Simulation summary

We ran HSE06 hybrid DFT on a neutral In vacancy (site 5 of 5) in In5GaP4Sb2 [P3m1] (36-atom cell) and found that its theoretical gap between filled and empty levels is 0.000 eV. We ran HSE06 hybrid DFT on a neutral Cl vacancy (12-fold site) in EuCl2 [Pnma] (24-atom cell) and found that its theoretical gap between filled and empty levels is 1.490 eV, its net spin moment of the cell is 57 μB and its largest spin moment on one atom is 6.990 μB. When a neutral Mg-on-Ge antisite in MgAg2GeTe4 [I-42m] (32-atom cell) is calculated with HSE06 hybrid DFT, the theoretical gap between filled and empty levels is 0.000 eV, the net spin moment of the cell is 1.999 μB and the largest spin moment on one atom is 0.145 μB. We ran DFT-LDA on Ge on the P site (site 1 of 2) in Ga4 P3 Sb1 [Amm2, #38] (x_Ge = 16.7%) and found that its theoretical gap between filled and empty levels is 0.000 eV. We ran HSE06 hybrid DFT on the neutral Ga vacancy (site 6 of 6) in Al1 Ga6 Sb7 [Cm, #8] (supercell of 42 atoms) (remark: doubtful: a hybrid seldom loses a moment, so this one has probably kept a false state from its start) and found that its theoretical gap between filled and empty levels is 0.000 eV, its net spin moment of the cell is 0.000 μB and its largest spin moment on one atom is 0.000 μB. When Au substituting for Ti in anatase TiO2 [I41/amd] (1 in 10) is calculated with HSE03, the theoretical gap between filled and empty levels is 1.463 eV, the net spin moment of the cell is 1 μB and the largest spin moment on one atom is 0.417 μB. We ran HSEsol on Bi1 Sb3 Y4 [Pm-3m, #221] and found that its theoretical gap between filled and empty levels is 0.000 eV. When Au on the In site (site 1 of 2) in cubic In2O3 (1 in every 16 substituted) is calculated with HSE06 hybrid DFT, the theoretical gap between filled and empty levels is 1.621 eV, the net spin moment of the cell is 2 μB and the largest spin moment on one atom is 0.911 μB. When a neutral Se vacancy (site 3 of 3) in Hf2Se3Te [P2/m] (24-atom cell) is calculated with HSE06+D3(BJ) (remark: doubtful: the moment doesn't fit the electron count, so bands are partly filled on this k-mesh), the theoretical gap between filled and empty levels is 0.000 eV, the net spin moment of the cell is 1.25 μB and the largest spin moment on one atom is 0.146 μB. When Ge on the Ga site (site 3 of 7) in As2 Ga7 P3 Sb2 [Cm, #8] (x_Ge = 14.3%) is calculated with HSE06 hybrid DFT, the theoretical gap between filled and empty levels is 0.000 eV. We ran vdW-DF-C09 on As4 Ga3 In4 P3 [Cm, #8] and found that its theoretical gap between filled and empty levels is 0.000 eV. We ran SOGGA11-X on CuPtF6 [P-1] and found that its theoretical gap between filled and empty levels is 6.766 eV and its largest spin moment on one atom is 0.887 μB.